Formula & Space group & Case & Theory & Result \\
\hline
TaNa$_2$SbO$_6$ & #14 & - & r2SCAN meta-GGA & formation energy -2.33 eV/atom \\
Hg$_3$Ge$_3$Si$_5$O$_{17}$ & #1 & gap: HSE06 & the Bethe-Salpeter equation (on r²SCAN's bands) & binding energy of the lowest singlet exciton by the Bethe-Salpeter equation 0.828 eV; height of the first bright exciton above the lowest singlet 0.000 meV; separation of the lowest singlet from the first that isn't dark 0.000 meV; total oscillator strength of the first bright exciton 2.61 per nm³; best-polarised oscillator strength of the first bright exciton 7.8 per nm³; height of the lowest singlet exciton above the lowest triplet 541.7 meV \\
InSbF$_6$ & #148 & - & HSE06 hybrid DFT & calculated band gap 4.51 eV \\
zirconium(II) bromide (ZrBr$_2$) & #12 & - & r²SCAN+rVV10 & lowest optical vibration 90 cm⁻¹; highest vibration at Γ, with the longitudinal shift 268 cm⁻¹ \\